WP in #187, -3% (0001) biaxial strain; PBEsol (remark: without LO-TO splitting); highest zone-center phonon 429 cm⁻¹
InScN₂ in #156; SevenNet-0 (machine-learned potential) (remark: without LO-TO splitting); highest zone-center phonon 595 cm⁻¹
CPb₉ in #82; SevenNet-l3i5 (machine-learned potential) (remark: doubtful: it relaxed to a cell whose proportions differ from the given one's by over 8%; without LO-TO splitting); highest zone-center phonon 400 cm⁻¹
CuPt-ordered InGaSb₂ in #160; WC (remark: without LO-TO splitting); highest zone-center phonon 210 cm⁻¹